DFT results

Zn2SiO4 phase II, Rh_Si center, 1 in 6 | PBEsol | substitution energy: 9.26 eV
Cd4Se3Te (Amm2), S substituting for Te, 1 in 4 | PBEsol | substitution energy: -0.64 eV
Mg2ZrPt3 (P4/mmm, tetragonal), Hf_Zr center, 1 in 4 | mBEEF (remark: doubtful) | substitution energy: -0.09 eV
pilsenite (Bi4Te3) (R-3m), Ti substituting for Bi (3-fold site), 1 in 16 | LDA (remark: doubtful: it includes the strain energy of another functional's geometry) | substitution energy: 1.26 eV
Ti3In (Pm-3m, cubic), Au_In center, 1 in 8 | HSE06 | substitution energy: -0.40 eV
SrHOI (P63mc, hexagonal), Te_I center, 1 in 8 | r2SCAN+rVV10 | substitution energy: 2.52 eV
R-Nb2O5 (C2/m, monoclinic), P_O center (next to 3 Nb), 1 in 30 | MACE-MPA-0 (machine-learned potential) | substitution energy: 6.30 eV
Cu3NiTe4 (P-43m), I substituting for Te, 1 in 16 | PET-MAD-S 1.6 (machine-learned potential) | substitution energy: -0.13 eV
ordered PbS0.2Se0.8 (I4/m, tetragonal), Ge_Pb center (next to 2 S and 4 Se), 1 in 15 | BEEF-vdW (remark: doubtful: it includes the strain energy of another functional's geometry) | substitution energy: 0.88 eV
Sc4Ni2ZnGa (R-3m, rhombohedral), Li_Ni center, 1 in 8 | optPBE-vdW (remark: doubtful: it includes the strain energy of another functional's geometry) | substitution energy: 0.91 eV
Hf3TaAl2C2 (P3m1, trigonal), Y_Hf center (site 2 of 3), 1 in 12 | LDA (remark: doubtful: it includes the strain energy of another functional's geometry) | substitution energy: 1.41 eV
CoNi7 (P-6m2, hexagonal), Al_Ni center (site 1 of 3), 1 in 21 | PET-OMat-S (machine-learned potential) | substitution energy: -1.61 eV
Ba2Mg17 (R-3m, rhombohedral), Ca_Ba center, 1 in 4 | PBEsol | substitution energy: 0.52 eV
Cd2ZnO3 (Imm2, orthorhombic), Sb_Cd center, 1 in 10 | PBEsol | substitution energy: 0.31 eV
TiTa2VC3 (R3m), B substituting for C (next to 3 Ta and 3 V), 1 in 12 | PBEsol | substitution energy: 0.47 eV
Ca2AgAl7 (P-4m2, tetragonal), Cd_Ag center, 1 in 4 | r2SCAN+SOC (remark: doubtful: it includes the strain energy of another functional's geometry) | substitution energy: 0.20 eV
InGaZnO4 (R3m, rhombohedral), Pb_In center, 1 in 4 | r2SCAN+rVV10 | substitution energy: 2.80 eV
L12 VRh3, Bi_Rh center, 1 in 24 | r2SCAN+rVV10 | substitution energy: 1.59 eV
MgSc2TaN4 (P2/m, monoclinic), Mo_Ta center, 1 in 4 | r2SCAN | substitution energy: 2.07 eV
A-La2O3, Eu_La center, 1 in 18 | MACE-MPA-0 (machine-learned potential) | substitution energy: 1.47 eV
Ir2CoPt (P4mm, tetragonal), Pd_Co center, 1 in 8 | AM05 (remark: doubtful: it includes the strain energy of another functional's geometry) | substitution energy: 0.29 eV
In4P2AsSb (I-4, tetragonal), Ge_As center, 1 in 5 | PET-OMat-S (machine-learned potential) | substitution energy: 0.99 eV
monoclinic ZnAs2, Cd_Zn center (site 1 of 2), 1 in 16 | r2SCAN+D3(BJ)+SOC (remark: doubtful: it includes the strain energy of another functional's geometry) | substitution energy: 0.55 eV
YTaN2 (Pnma, orthorhombic), La_Y center, 1 in 8 | HSE06 | substitution energy: 1.16 eV
hexagonal-diamond Ge (P63/mmc, hexagonal), H_Ge center, 1 in 48 | r2SCAN+rVV10 | substitution energy: 2.23 eV
Nb4Pt5Sn5 (P1), Al substituting for Pt (7-fold site), 1 in 10 | PET-OMat-S+D3(BJ) (machine-learned potential) | substitution energy: 2.90 eV
c-In2O3, As_In center (site 1 of 2), 1 in 16 | PBEsol | substitution energy: 1.97 eV
Ca6MgGa (C2/m, monoclinic), Li_Ga center, 1 in 4 | PET-OMat-S (machine-learned potential) | substitution energy: 0.87 eV
In3Ga3Al2Sb8 (Cm, monoclinic), Pb_Ga center (site 1 of 3), 1 in 9 | PBEsol (remark: doubtful) | substitution energy: 0.79 eV
HgAl2S4 (I-4, tetragonal), Zn_Al center (site 2 of 2), 1 in 16 | PBEsol | substitution energy: 2.57 eV
Mg2NbRh4In (P4/mmm, tetragonal), Pt_Rh center, 1 in 16 | HSE06 (remark: doubtful: it includes the strain energy of another functional's geometry) | substitution energy: 0.17 eV
Ga4Al2P3As3 (Pm, monoclinic), Sn_P center (site 1 of 3), 1 in 6 | SevenNet-l3i5 (machine-learned potential) | substitution energy: 1.77 eV